Calculated properties

With HSE06@PBE, we obtain for tetragonal B3N2P (space group #119) a calculated band gap of 2.19 eV.